optB88-vdW//r²SCAN+rVV10 run on clean W(110) surface, reaction AlCl3 → AlCl2* + Cl* at a full inhibitor layer of aniline (bound by aniline → C6H6N* + ½ H2; 2.0 per nm²), slab cell with a surface area of 1.48 nm² (remark: not checked against measurements) finished: TS energy relative to separated reactants = -2.28 eV, transition-state energy relative to the adsorbed state = 0.22 eV, energy change of reaction from isolated reactants to adsorbed products = -2.61 eV
rev-vdW-DF2//r²SCAN+rVV10 run on pristine (100) surface of TiN, reaction MoO2Cl2 → MoO2Cl* + Cl* at a full inhibitor layer of pyridine (bound by pyridine → C5H4N* + ½ H2; 4.5 per nm²), slab cell with a surface area of 1.78 nm² (remark: not checked against measurements; from a constrained structure, not a true saddle; the top may be a constrained point on the way into the layer) finished: TS energy relative to separated reactants = -0.11 eV, ETS(inhibited) − ETS(uninhibited), each at its best site = 3.15 eV
PBE0-D3(BJ) on r²SCAN+rVV10 geometries run on BPSG oxide with atomic ratios B/Si = 3/14 and P/Si = 2/14 (simulation cell Si₂₈B₆P₄O₇₅), reaction P=O + NH3 → P(NH2)-OH of one molecule with one P=O bond, arithmetic mean across 3 typical bonds (remark: barely checked against measurements; the glass is a bond-switching model; probably about 0.2 eV too low, to judge by coupled cluster on molecules) finished: ETS (vs. free gas + empty glass) = 1.44 eV
ωB97M-V//r²SCAN+rVV10 run on amorphous SiO2 with 4.1 OH per nm², reaction O-[C6H15Si]* + HfCl4 → O-HfCl3* + [C6H15Si]Cl at a full inhibitor layer of butyl(dimethylamino)dimethylsilane (bound by SiMe2(nBu)(NMe2) + H* → SiC6H15* + C2H7N; 2.1 per nm²), 1.45 nm² cell (remark: not checked against measurements; one patch of a glass that a learned potential made; the slab has a lower form) finished: TS energy relative to separated reactants = 1.01 eV, transition-state energy relative to the adsorbed state = 1.98 eV, energy change of reaction from isolated reactants to adsorbed products = 0.30 eV, reaction energy between isolated reactants and isolated products = 0.74 eV
r²SCAN on r²SCAN+rVV10 geometries run on SiOₓ (amorphous, x = 1.5, cell formula Si₄₄O₆₆), reaction Si-O + H2O → Si-OH + H-O of one molecule with one Si-O bond, for a single 1.64 Å bond selected for its low transition-state energy, attacked Si coordinated by 3 O and 1 Si, leaving O by 2 Si, Si–O–Si angle 141° (remark: barely checked against measurements; the glass is a bond-switching model; probably about 0.2 eV too low, to judge by coupled cluster on molecules) finished: ETS (vs. free gas + empty glass) = 0.62 eV, activation energy Ea from the lowest-energy pre-reaction state at the bond = 0.89 eV
r²SCAN+rVV10 run on a-Si₃N₄ with an areal density of 4.3 per nm² for NH₂ and 4.3 per nm² for NH, reaction N-H* + TaCl5 → N-TaCl4* + HCl, slab cell with a surface area of 1.16 nm² (remark: this method missed its lab check on barriers; its edge-sharing tetrahedra may be unusually reactive; one patch of a glass that a learned potential made; the slab has a lower form) finished: TS energy relative to separated reactants = -1.05 eV
r²SCAN+rVV10 run on pristine (110) surface of NiAl, reaction [C6H6N]* + Hf(NMe2)4 → NMe2* + [C6H6N]Hf(NMe2)3 (Hf(NMe2)4 = tetrakis(dimethylamido)hafnium) at a full inhibitor layer of aniline (bound by aniline → C6H6N* + ½ H2; 4.3 per nm²), slab cell with a surface area of 0.92 nm² (remark: not checked against measurements; an inhibitor lifts off the surface, over an unknown barrier; from a constrained structure, not a true saddle; its electronic state is in doubt) finished: TS energy relative to separated reactants = 3.79 eV, transition-state energy relative to the adsorbed state = 4.56 eV
PBE0-D3(BJ) on r²SCAN+rVV10 geometries run on amorphous ZrO2, reaction Zr-O + H2O → Zr-OH + H-O of one molecule with one Zr-O bond, at one 1.96 Å bond picked for a low product, with the attacked Zr bonded to 6 O, and the leaving O to 2 Zr at an angle of 146° to the bond (remark: barely checked against measurements; a learned potential made the glass; other bonds change too; probably about 0.2 eV too low, to judge by coupled cluster on molecules; the search is unsure in glasses with a metal; the attacked bond doesn't fully break) finished: ETS (vs. free gas + empty glass) = -0.11 eV, activation energy Ea from the lowest-energy pre-reaction state at the bond = 0.56 eV